bixbyite In2O3, bromine-for-oxygen substitution (Br_{O}), charge +2, spin 1/2, about C1 symmetry, nucleus: Br with 1 O at 2.36 Å and 4 In at 2.48 to 2.97 Å, part of the defect, 2.36 Å from the atom with the most spin
functional: DD-PBE0 on HSE06 geometries
e²qQ/h of ⁷⁹Br: 182 MHz
Voronoi spin population of the atom: 0.217 electrons